Calculated properties

DFT (r2SCAN) gives SnMgCs2 in Cmcm a work of adhesion to Mg(0001) by r2SCAN of 0.22 J/m², an energy of the interface with Mg(0001) by r2SCAN of 0.57 J/m² and a wetting ratio with Mg(0001) by r2SCAN of 0.179. r2SCAN+rVV10 with HSE06 band edges gives a P4/mmm TaRu(110)/Cmc21 Mg2PN3(100) Schottky contact (remark: this method failed a lab check: a barrier's change between two metals on one substrate) an electron barrier of 2.60 eV and a hole barrier of 2.55 eV. r2SCAN+rVV10 gives Pca21 ZrO2(100) on Cmcm Gd3NbO7(010) a work of separation of 1.67 J/m², a shortest distance across of 1.95 Å and an interface dipole of 0.127 eV. DFT (r2SCAN) gives Ag2MgSr in P63/mmc a shear modulus of 17 GPa and a Young's modulus of 45 GPa. r2SCAN+rVV10 gives Pm-3m SrTl(111) on P63/mmc Re(0001) a work of separation of 2.27 J/m², a shortest distance across of 2.91 Å and a contact potential of -1.42 eV. r2SCAN+rVV10 gives F-43m TiCoSb(110) on top of P2/c ScTaO4(110), coincidence cell 2 a work of separation of 1.34 J/m², a shortest distance across of 1.91 Å and an interface dipole of 0.661 eV. DFT (r2SCAN) gives the Co3Ta/a-Al2O3 interface (remark: a learned potential made the glass) a work function of the parted electrode of 4.25 eV and a unrelaxed work of separation of 2.23 J/m². r2SCAN+rVV10 predicts that TiAl(101) on a rock salt-type KCl(001) substrate has a spacing of 2.41 Å. G0W0 with spin-orbit coupling predicts that Ba3(AsO4)2 in R-3m has a calculated band gap of 7.32 eV. r2SCAN+rVV10 with HSE06 band edges gives P4/nmm LaCuOS(102) on Fm-3m NaCl(100) a valence offset (film less substrate) of 3.31 eV and a conduction offset (film less substrate) of -0.520 eV. r2SCAN+rVV10 gives P42/mnm MoO2(101) on P-3m1 CaMg2As2(0001) a shortest distance across of 1.99 Å and an interface dipole of 0.320 eV. r2SCAN+rVV10 gives Fm-3m TbAs(100) on top of Fm-3m Th(100) a work of separation of 1.71 J/m², a shortest distance across of 2.98 Å and a contact potential of 0.349 eV.